crystal & space group & functional & result \\
\hline
B6 Pt12 Sr1 & No. 166 & r2SCAN & bulk resistivity times mean free path along the axis where the product is largest 27.1 ×10⁻¹⁶ Ω m² \\
Ge3 Sc1 Te6 & No. 11 & r2SCAN+rVV10 & bulk resistivity times mean free path along the axis where the product is largest 628 ×10⁻¹⁶ Ω m² \\
Pt5 Rh4 Ru1 & No. 123 & r2SCAN & bulk resistivity times mean free path along the axis where the product is largest 6.23 ×10⁻¹⁶ Ω m²; transport spin polarization -20 % \\
Ba1 Cu1 Sn2 Zn1 & No. 119 & r2SCAN & bulk resistivity times mean free path along the axis where the product is largest 21.5 ×10⁻¹⁶ Ω m² \\
Fe2 Ge1 Rh5 & No. 55 & r2SCAN & bulk resistivity times mean free path along the axis where the product is largest 24.6 ×10⁻¹⁶ Ω m²; transport spin polarization 43 % \\
Ce2 N4 U1 & No. 55 & r2SCAN & bulk resistivity times mean free path along the axis where the product is largest 87.0 ×10⁻¹⁶ Ω m²; transport spin polarization 100 % \\
Hf1 Nb1 & No. 74 & r2SCAN & bulk resistivity times mean free path along the axis where the product is largest 11.5 ×10⁻¹⁶ Ω m² \\
La5Ga2Al & I4/mcm & r2SCAN & bulk resistivity times mean free path along the axis where the product is largest 51.2 ×10⁻¹⁶ Ω m²; transport spin polarization 6 % \\
HfPdPtAu & I-4m2 & r2SCAN & bulk resistivity times mean free path along the axis where the product is largest 19.1 ×10⁻¹⁶ Ω m² \\
As4 Co4 Hf2 Zr1 & No. 6 & r2SCAN & bulk resistivity times mean free path along the axis where the product is largest 180 ×10⁻¹⁶ Ω m² \\
Au1 Pt1 Zn2 & No. 25 & r2SCAN & bulk resistivity times mean free path along the axis where the product is largest 17.3 ×10⁻¹⁶ Ω m² \\
Ga2 Ge1 In1 & No. 166 & r2SCAN & bulk resistivity times mean free path along the axis where the product is largest 8.97 ×10⁻¹⁶ Ω m² \\
Ge2 La4 Te1 & No. 122 & r2SCAN & bulk resistivity times mean free path along the axis where the product is largest 54.5 ×10⁻¹⁶ Ω m²; transport spin polarization 36 % \\
LiAuSn & P63/mmc & r2SCAN & bulk resistivity times mean free path along the axis where the product is largest 16.2 ×10⁻¹⁶ Ω m² \\
CaAl3Si & I4mm & r2SCAN & bulk resistivity times mean free path along the axis where the product is largest 24.3 ×10⁻¹⁶ Ω m² \\
Ru4 Si1 Ti3 & No. 166 & r2SCAN & bulk resistivity times mean free path along the axis where the product is largest 331 ×10⁻¹⁶ Ω m² \\